Computed values

Task: estimate the r2SCAN meta-GGA result for Na3N [Pnma, orthorhombic].
Answer: reflectance (450 nm) 34 %, reflectance (550 nm) 29 %, reflectance (633 nm) 26 % and reflectance (650 nm) 26 %

Task: estimate the r2SCAN meta-GGA result for Sr2CuAu6Si [R-3m, rhombohedral].
Answer: reflectance (450 nm) 54 %, reflectance (550 nm) 51 %, reflectance (633 nm) 60 % and reflectance (650 nm) 62 %

Q: What does r2SCAN+U give for LaNiO3 [Pm-3m, cubic]?
A: The reflectance (450 nm) is 18 %, the reflectance (550 nm) is 12 %, the reflectance (633 nm) is 13 % and the reflectance (650 nm) is 14 %.

Task: estimate the r2SCAN meta-GGA result for Cu4AgSb [F-43m, cubic].
Answer: reflectance (450 nm) 53 %, reflectance (550 nm) 67 %, reflectance (633 nm) 73 % and reflectance (650 nm) 75 %

Q: What does r2SCAN meta-GGA give for CsPdH3 [P63/mmc, hexagonal]?
A: The reflectance (450 nm) is 40 %, the reflectance (550 nm) is 39 %, the reflectance (633 nm) is 39 % and the reflectance (650 nm) is 39 %.

Task: estimate the r2SCAN meta-GGA result for CaAu4InGa2 [R-3m].
Answer: reflectance (450 nm) 72 %, reflectance (550 nm) 74 %, reflectance (633 nm) 74 % and reflectance (650 nm) 74 %

Q: What does r2SCAN meta-GGA give for TiIr6Zn5 [Immm]?
A: The reflectance (450 nm) is 51 %, the reflectance (550 nm) is 48 %, the reflectance (633 nm) is 48 % and the reflectance (650 nm) is 49 %.

Q: What does r2SCAN meta-GGA give for Ti5Nb2Mo2 [C2/m]?
A: The reflectance (450 nm) is 54 %, the reflectance (550 nm) is 55 %, the reflectance (633 nm) is 59 % and the reflectance (650 nm) is 60 %.

Q: What does r2SCAN meta-GGA give for WPt8 [I4/mmm]?
A: The reflectance (450 nm) is 71 %, the reflectance (550 nm) is 69 %, the reflectance (633 nm) is 69 % and the reflectance (650 nm) is 70 %.

Task: estimate the r2SCAN meta-GGA result for La2ScZrO [P4/mmm, tetragonal].
Answer: reflectance (450 nm) 58 %, reflectance (550 nm) 56 %, reflectance (633 nm) 61 % and reflectance (650 nm) 62 %

Task: estimate the r2SCAN meta-GGA result for MgNiCuIn [F-43m, cubic].
Answer: reflectance (450 nm) 65 %, reflectance (550 nm) 49 %, reflectance (633 nm) 35 % and reflectance (650 nm) 37 %

Task: estimate the r2SCAN meta-GGA result for AuSn3 [I-42m, tetragonal].
Answer: reflectance (450 nm) 79 %, reflectance (550 nm) 79 %, reflectance (633 nm) 79 % and reflectance (650 nm) 79 %

Q: What does r2SCAN meta-GGA give for SrIrIn3Ga [Pmma, orthorhombic]?
A: The reflectance (450 nm) is 59 %, the reflectance (550 nm) is 58 %, the reflectance (633 nm) is 55 % and the reflectance (650 nm) is 55 %.

Q: What does r2SCAN meta-GGA give for Fe4CoGe2 [R-3m, rhombohedral]?
A: The reflectance (450 nm) is 50 %, the reflectance (550 nm) is 55 %, the reflectance (633 nm) is 57 % and the reflectance (650 nm) is 57 %.

Task: estimate the r2SCAN meta-GGA result for Ce3B2N4 [Immm].
Answer: reflectance (450 nm) 34 %, reflectance (550 nm) 38 %, reflectance (633 nm) 33 % and reflectance (650 nm) 32 %

Task: estimate the r2SCAN+rVV10 result for Y6Bi2AsTe3 [C2/m].
Answer: reflectance (450 nm) 33 %, reflectance (550 nm) 30 %, reflectance (633 nm) 27 % and reflectance (650 nm) 26 %